DFT (r2SCAN) run on InGaZnO4 (amorphous), H atom (neighbours Ga at 1.70 Å (which has 5 O), In at 1.88 Å (4 O); nearest O at 2.31 and 2.37 Å) at an O vacancy with one H 2.9 Å away (charge 0; as H on metal; the missing O was bonded to 3 In and 1 Ga; the metals nearest to the vacant site are In at 1.8 Å, In at 2.2 Å, Ga at 2.2 Å, In at 3.4 Å and In at 3.6 Å) (remark: a learned potential made the glass; it may ionize in a larger cell; this form is never the stable one in HSE06) finished: s-projected atomic spin population (PAW sphere) = 0.039 electrons
BEEF-vdW on rev-vdW-DF2 geometries run on unpassivated θ-TaN(0001), Ta-terminated, ordered monolayer of the thiol C12H26S (R-SH → RS* + ½ H2, R = dodecyl), 3.84 × 10¹⁴ molecules/cm², 2 per cell (remark: not checked against measurements) finished: work function of the unfunctionalized surface = 5.25 eV
RPBE ΔSCF on r²SCAN+rVV10 geometries run on bare Ru(0001), C atom (bonded to 2 H and 2 C; one of 2 alike) of intact adsorbed (benzene)(1,3-cyclohexadiene)ruthenium, coverage 0.99 per nm² (remark: not checked against measurements; partly dissociated, with a bond stretched by over 18%; the hole is probably overscreened in this small cell; a charge-transfer final state, so the main line may lie higher) finished: core-level C 1s binding-energy shift (relative to C bonded to 2 H and 2 C in gaseous Ru(C6H6)(chd), after adding the adsorbate-free surface's work function) = 0.14 eV
hybrid DFT (HSE06) run on wurtzite GaN, Li–O complex (Li_Ga–O_N), charge 0, spin 1/2, about Cs symmetry, nucleus: Ga with 4 N at 1.94 to 1.95 Å, 4.38 Å from the atom with the most spin, mean of 2 alike (remark: the isotropic part lacks core polarization) finished: gallium-69 hyperfine parameter along the principal axis of weakest coupling = -5.61 MHz, ⁶⁹Ga principal hyperfine coupling constant (second largest in magnitude) = -7.88 MHz, ⁶⁹Ga A-tensor eigenvalue of largest magnitude = -8.20 MHz
r²SCAN+rVV10 run on Ni_ads on the Se surface of free-standing monolayer 2H-WSSe (Janus) (remark: not checked against measurements) finished: neutral defect formation energy referenced to fcc Ni = 2.36 eV
PBEsol on HSE06 geometries run on α-Al2O3 (R-3c, No. 167), Re substitutional on Al (Re_Al), charge -1, spin 1/2, about C1 symmetry, nucleus: Re with 6 O at 2.08 to 2.13 Å, part of the defect and with the most spin finished: net unpaired spin inside the atomic Voronoi polyhedron = 0.741 electrons
r²SCAN ΔSCF on HSE06 geometries run on epitaxial Al0.25Ga0.75N constrained to the in-plane lattice of its GaN(0001) substrate, Al atom (bonded to 3 N at 1.87 to 1.90 Å; 1.9 Å from the defect's centre; 6.2 Å into the Al0.25Ga0.75N from the interface at the N face (000-1) of GaN) at an N vacancy (charge 0; spin moment 1 μB; 6.1 Å into the Al0.25Ga0.75N from the interface at the Ga face (0001) of GaN) in a stack (remark: atoms' shifts narrowly missed their lab check; one small model of the interface; the alloy is an ordered stand-in; the mean of any spin-split line; includes a move of the unpaired electrons, which photoemission may not show; the frozen core made Al's shifts 12% off in test molecules) finished: Al 2p core-level shift relative to the same atom in the defect-free structure = -0.01 eV
DFT (r2SCAN) run on c-BN, O–Si complex (O_N–Si_B), q = 0 finished: Bader charge of one B atom 1.9 Å from the defect center (lower value of the 2 types at that distance) = 1.05 e, 2-atom average QTAIM charge for the higher-valued of 2 kinds of B site 1.9 Å from the defect centre = 2.25 e, net atomic charge from Bader analysis for one N atom 2.0 Å from the center of the defect = -2.21 e, avg. Bader charge (2 N sites, 2.3 Å from defect center) = -2.26 e, avg. Bader charge (4 N sites, 2.6 Å from defect center) = -2.19 e, net atomic charge from Bader analysis for one N atom 2.8 Å from the center of the defect = -2.24 e
hybrid DFT (HSE06) run on ferroelectric orthorhombic HfO2, Si–Ti complex (Si_Hf–Ti_Hf), charge +1, spin 1/2, about C1 symmetry, nucleus: Hf with 7 O at 2.00 to 2.58 Å, 2.58 Å from the atom with the most spin (remark: a lower, rearranged state exists; the electron may be partly the host's own; the isotropic part lacks core polarization) finished: isotropic hyperfine coupling constant of ¹⁷⁷Hf = -6.32 MHz, axial part (A∥ − A_iso)/2 of the ¹⁷⁷Hf hyperfine tensor = 0.31 MHz
LAK on r²SCAN geometries run on a-InZnO (In:Zn = 5:1), O atom (bonded to 3 In; to 4 In without the defect; 3.20 Å from the defect) at an O vacancy with one H 2.3 Å away (charge -1; as H on metal; the missing O was bonded to 1 In and 2 Zn; the metals nearest to the vacant site are Zn at 1.5 Å, Zn at 1.6 Å, In at 1.8 Å, In at 3.0 Å and In at 3.7 Å) (remark: such values missed their lab check; a learned potential made the glass; it may ionize in a larger cell; metals trap two of the electrons, and in HSE06 such forms are almost never as stable as charge +1) finished: C_Q(¹⁷O) = 4.15 MHz
optB88-vdW//rev-vdW-DF2 run on CCHCC on Si-terminated HfSi(210) (b < c < a setting) (remark: the same calculation in rev-vdW-DF2 missed its lab check) finished: formation energy w.r.t. CH4(g) + H2(g) = 5.86 eV
hybrid DFT (HSE06) run on interstitial H atom near the interface of a Si3N4 layer on Si(001), host a-Si3N4, depth from interface 2: 1.5 Å, bonded neighbors: 1 N at q = +1, 1 Si at q = -1 (remark: one site in one model; one charge is only metastable; the H stays a proton, with its electrons on the stack's own atoms; this method missed its lab check; includes rebonding) finished: vertical CTL (0 → +1) referenced to the Si VBM = -0.07 eV, ionic relaxation energy in charge state +1 after a vertical transition from charge state 0 = 2.06 eV, configuration coordinate displacement ΔQ for the +1/0 transition = 7.2 amu^½ Å
rev-vdW-DF2 run on Mo(110) with 0.5 ML O in threefold hollows, (2×1), band of the antisymmetric Mo-N stretch of NH2 bonded to two Mo (one mode per cell) at the reacting site after the step NH3 → NH2* + H* (NH3 dissociates at a bond to H), cell area 1.1 nm² (remark: the product may have lower forms) finished: average length of the bonds undergoing the stretching vibration = 2.170 Å
HSE06 ΔSCF on r²SCAN geometries run on amorphous Ga-Zn oxide (Ga:Zn = 1:5), metal atom (of those within 4 Å) whose 1s level changes most at interstitial H (charge +1) (remark: not checked against measurements; a learned potential made the glass; some sites include a lasting rearrangement of the glass) finished: 1σ spread of the Ga 2p core-level binding-energy shift over 6 sites where that atom is Ga = 0.36 eV, 1σ spread of the Zn 2p core-level binding-energy shift over 22 sites where that atom is Zn = 0.40 eV
detailed balance with unit sticking on optB88-vdW//rev-vdW-DF2 run on SiCl3CH3* on NiSi(010) (Ni/Si termination, cell with b < a < c) (remark: the same calculation in rev-vdW-DF2 missed its lab check on binding energies) finished: common logarithm of the desorption rate coefficient k_des in s⁻¹ at 200 °C = 11.0, common logarithm of the desorption rate coefficient k_des in s⁻¹ at 300 °C = 11.8, common logarithm of the desorption rate coefficient k_des in s⁻¹ at 400 °C = 12.3
HSE06 on r²SCAN geometries run on a-InGaO (In:Ga = 3:1), Ga atom (bonded to 4 O; 3.29 Å from the defect) at an O vacancy with one H 2.6 Å away (charge -1; as H on metal; the missing O was bonded to 3 In; the metals nearest to the vacant site are In at 1.6 Å, In at 2.2 Å, In at 2.5 Å, In at 2.8 Å and Ga at 3.0 Å) (remark: such values missed their lab check; a learned potential made the glass; it may ionize in a larger cell; metals trap two of the electrons, and in HSE06 such forms are almost never as stable as charge +1) finished: ⁷¹Ga NMR quadrupolar coupling parameter C_Q = 17.8 MHz
DFT (r2SCAN) run on Zr (P63/mmc, No. 194), C in an interstitial position (C_i), energetically preferred site, C with 6 neighboring Zr finished: ħω_min of the three C normal modes (frozen host) = 65 meV, intermediate ħω of the three localized C modes in a rigid host lattice = 66 meV, highest vibrational mode energy ħω of C (host atoms fixed) = 66 meV
PBEsol ΔSCF on r²SCAN+rVV10 geometries run on clean (10-10) surface of AlN, F atom (bonded to C, and to Al of the surface; F-C 1.50 Å, F-surface Al 1.95 Å) of intact adsorbed hexafluoroacetylacetone (enol), areal coverage of 1.08 per square nanometer (remark: its lab check passed, but had no case like this; at best metastable, as a reacted form is lower) finished: BE(F 1s) relative to E_vac of the surface prior to adsorption (single-line experimental calibration) = 692.74 eV
r²SCAN ΔSCF on r²SCAN+rVV10 geometries run on (2×1)-reconstructed Si0.5Ge0.5(100) with each dimer atom capped by a single H, surface Si atom (bonded to Si and 2 Ge, and to Si of the adsorbate; level with the adsorbate-free surface's top heavy atom) beside the adsorbed product of the step Si-H* + SiH3(NiPr2) → Si-SiH3* + HNiPr2, areal coverage of 0.82 per square nanometer (remark: its lab check passed, but had no case like this; one random arrangement of the alloy; the product may have lower forms) finished: BE(Si 2p3/2) relative to E_vac of the surface prior to adsorption (single-line experimental calibration) = 103.96 eV, Si 2p3/2 core-level shift with respect to the substrate line = 0.01 eV, ΔBE_initial(Si 2p3/2) vs. substrate peak = -0.10 eV, final-state component of the Si 2p3/2 CLS (referenced to the substrate line) = 0.11 eV
DFT-PBEsol run on diffusion of the pair of substitutional Mn and a vacancy on Si sites along the (114)[1-10] symmetric tilt grain boundary in C11b MoSi2 (remark: not checked against measurements) finished: segregation energy relative to the same defect in bulk MoSi2 (negative = favourable) = -4.29 eV
HSE06 on r²SCAN geometries run on amorphous In-Zn oxide (In:Zn = 1:1), In atom (bonded to 5 O; 2.11 Å from the defect) at an O vacancy holding one H (charge -1; as H on metal; the missing O was bonded to 1 In and 2 Zn; nearest metals Zn at 1.7 Å, Zn at 1.9 Å, In at 2.1 Å, Zn at 3.3 Å and Zn at 3.5 Å) (remark: such values missed their lab check, which had only other elements; a learned potential made the glass; it may ionize in a larger cell; metals trap two of the electrons, and in HSE06 such forms are almost never as stable as charge +1; the sign means little, as η is near 1) finished: C_Q(¹¹⁵In) = 263 MHz
DFT (r2SCAN) run on CSi (P63mc, No. 186), cleavage fracture on (11-20) planes, 4H, cleaved between atomic layers 1.54 Å apart, both surfaces terminated by Si and C (remark: on a k-mesh that may miss the band edges) finished: theoretical band gap at a rigid opening of 0.15 Å = 2.56 eV, theoretical band gap at a rigid opening of 0.3 Å = 2.44 eV, theoretical band gap at a rigid opening of 0.45 Å = 2.25 eV, theoretical band gap at a rigid opening of 0.56 Å = 2.11 eV, theoretical band gap at a rigid opening of 0.6 Å = 2.04 eV, theoretical band gap at a rigid opening of 0.8 Å = 1.71 eV
hybrid DFT (HSE06) run on HfZrO4 (Pc), Mg on Hf's site next to W on Hf's site, polar orthorhombic phase, Hf and Zr in alternate (001) planes, charge +1, spin 1/2, about C1 symmetry, nucleus: Mg with 6 O at 2.03 to 2.38 Å, part of the defect, 2.1 Å from the atom with the most spin (remark: the isotropic part lacks core polarization) finished: isotropic hyperfine constant a(²⁵Mg) = 2.88 MHz, anisotropic ²⁵Mg hyperfine coupling constant b (A∥ = a + 2b) = -0.25 MHz
rev-vdW-DF2//r²SCAN+rVV10 run on CO2/Si(111):Cl, with each top-layer Si bonded to a single Cl, associative (non-dissociative) adsorption at 0.87 nm⁻² (remark: not checked against measurements) finished: adsorption energy, negative when adsorption is favourable = -0.12 eV